DFT results

A Ga atom (with a share of the trapped electrons; neighbours O at 1.87, 1.88 and 1.93 Å; nearest metal In at 2.95 Å; 3.69 Å from the defect) at interstitial H (charge -1; as a hydroxyl; nearest metals Ga at 2.2 Å, Ga at 2.5 Å, Ga at 2.7 Å, Zn at 2.8 Å and In at 3.0 Å) in amorphous InGaZnO4 was studied in LAK on r2SCAN geometries (remark: such values missed their lab check; a learned potential made the glass; metals trap two of the electrons, and in HSE06 such forms are almost never as stable as charge +1; includes a lasting rearrangement of the glass), where its quadrupole coupling C_Q of ⁷¹Ga equals 15.0 MHz and its field-gradient asymmetry η equals 0.29.